Computed values

| formula | system | functional | remark | binding energy relative to 2 separated H interstitials 5.4 Å deep in amorphous HfO2 (positive for binding), with the Fermi level at the a-In2O3 VBM [eV] | binding energy of 2 H atoms relative to separate interstitials 5.4 Å into amorphous HfO2 (positive if bound), Fermi level at the amorphous In2O3 conduction-band edge [eV] |
|---|---|---|---|---|---|
| complex of one oxygen vacancy and 2 hydrogen atoms near the a-HfO2/a-In2O3 interface | at a depth of 2.0 Å in amorphous HfO2 from interface 1 | DFT-r2SCAN | one site in one model; includes a wider rearrangement of the stack; a lower structure may be missing; the passivant doesn't stay bonded at the defect; not checked against measurements | 0.59 | 0.59 |